rhombohedral Li7NbO6 (R3, no. 146), ε_biax = -1% in the (0001) plane by PET-OMat-S (machine-learned potential) → strain energy per atom 1.065 meV per atom, average in-plane normal stress (+ tensile, − compressive) -1.822 GPa
CaMgSi (Pnma), +2.4% uniaxial strain along [001], other dimensions held by DFT (PBE) → strain energy per atom 3.345 meV per atom, σ (uniaxial, tension positive) 1.929 GPa
cubic ZnTe, ε_biax = +0.75% in the (001) plane by SCAN → strain energy per atom 0.584 meV per atom, average in-plane normal stress (+ tensile, − compressive) 0.520 GPa
TiBiAl2O6 (R3), +4.5% shear strain between [11-20] and [1-100] by MACE-MPA-0 (machine-learned potential) → strain energy per atom 5.070 meV per atom, shearing stress 3.372 GPa